Computed values

We ran r²SCAN+U+rVV10 on K$_2$ScMo$_2$O$_8$F (P4$_2$/m) and found that its cell volume per atom is 22.7 A^3/atom.